[HSEsol] chalcopyrite GaCuS2 in #122 (remark: the highest of several in any direction): ωLO(Γ) = 406 cm^-1
[RPBE] cubic Al2Mg3Si3O12 in #230 (remark: the highest of several): ωLO(Γ) = 989 cm^-1
[BLYP] delafossite CuLaO2 in #166 (remark: the highest of several in any direction): ωLO(Γ) = 647 cm^-1
[BLYP] monoclinic VLaO4 in #14 (remark: the highest of several in any direction): ωLO(Γ) = 887 cm^-1
[revPBE+D3] powellite (MoCaO4) (remark: the highest of several in any direction): ωLO(Γ) = 892 cm^-1
[HSEsol] wurtzite CdS in P63mc (remark: the highest of several in any direction): ωLO(Γ) = 305 cm^-1; vs experimental value: zone-centre LO phonon 38 meV (approximate value)
[r2SCAN meta-GGA] orthorhombic Nb3KO8 in #63 (remark: the highest of several in any direction): ωLO(Γ) = 1000 cm^-1
[revPBE] double perovskite WMgBa2O6 in #225 (remark: the highest of several): ωLO(Γ) = 660 cm^-1
[PBE0] trigonal PtSe2 in #164 (remark: it relaxed far from the starting structure; the highest of several in any direction): ωLO(Γ) = 244 cm^-1
[r2SCANh] monoclinic YK3F6 in #14 (remark: the highest of several in any direction): ωLO(Γ) = 474 cm^-1
[r2SCAN+rVV10] LiYF4 in I41/a (remark: the highest of several in any direction): ωLO(Γ) = 599 cm^-1
[r2SCAN+D4] ZnCr2O4 in Fd-3m (remark: the highest of several; with HSE06's ε∞): ωLO(Γ) = 720 cm^-1
[r2SCANh] trigonal ZrRb2F6 in #164 (remark: the highest of several in any direction): ωLO(Γ) = 589 cm^-1
[B3LYP] trigonal BiTeI in #156 (remark: it relaxed far from the starting structure; the highest of several in any direction): ωLO(Γ) = 146 cm^-1
[r2SCAN+U] hübnerite (WMnO4) (remark: the highest of several in any direction; with HSE06's ε∞): ωLO(Γ) = 887 cm^-1
[PBE0] bismuthinite (Bi2S3) in #62 (remark: the highest of several in any direction): ωLO(Γ) = 318 cm^-1
[RPBE] trigonal ZrLi2F6 in #162 (remark: the highest of several in any direction): ωLO(Γ) = 576 cm^-1
[PBE0] cubic spinel Ga2ZnO4 (remark: the highest of several): ωLO(Γ) = 680 cm^-1
[optB86b-vdW] δ-TiN (remark: the same as its TO mode, since it is a metal in this method): ωLO(Γ) = 528 cm^-1
[DFT-LDA] chalcopyrite ZnGeP2 in I-42d (remark: the highest of several in any direction): ωLO(Γ) = 399 cm^-1
[HSE06 hybrid DFT] 1T-PtS2 in P-3m1 (remark: it relaxed far from the starting structure; the highest of several in any direction): ωLO(Γ) = 350 cm^-1
[r2SCAN0] tetragonal BiOBr in P4/nmm (remark: the highest of several in any direction): ωLO(Γ) = 555 cm^-1
[r2SCAN meta-GGA] rhombohedral CrBr3 in #148 (remark: the highest of several in any direction; with HSE06's ε∞): ωLO(Γ) = 311 cm^-1
[r2SCAN+D4] rock-salt EuTe in Fm-3m (remark: the same as its TO mode, since it is a metal in this method): ωLO(Γ) = 113 cm^-1; vs experimental value: EuTe (phase not stated): zone-centre LO phonon 145 cm⁻¹ (1.8 K, resonant Raman scattering)
[r2SCAN+D4] monoclinic CuBa2TeO6 in #12 (remark: the highest of several in any direction; with HSE06's ε∞): ωLO(Γ) = 728 cm^-1
[HSE06+D3] calcite-type FeBO3 (remark: D3 may have made this false; the highest of several in any direction): ωLO(Γ) = 1405 cm^-1
[revPBE+D3] tetragonal WBaO4 (remark: the highest of several in any direction): ωLO(Γ) = 874 cm^-1
[HSE06 hybrid DFT] cubic Co3O4 in #227 (remark: the highest of several): ωLO(Γ) = 745 cm^-1
[r2SCAN meta-GGA] NaCl-type YbS (remark: the same as its TO mode, since it is a metal in this method): ωLO(Γ) = 226 cm^-1; vs experimental value: zone-centre LO phonon 276 cm⁻¹ (77 K, IR)
[PBE+D3] tetragonal Na3PS4 (remark: the highest of several in any direction): ωLO(Γ) = 550 cm^-1
[B3LYP] orthorhombic NaNO2 in #44 (remark: the highest of several in any direction): ωLO(Γ) = 1414 cm^-1
[r2SCAN meta-GGA] rutile ZnF2 in #136 (remark: the highest of several in any direction): ωLO(Γ) = 513 cm^-1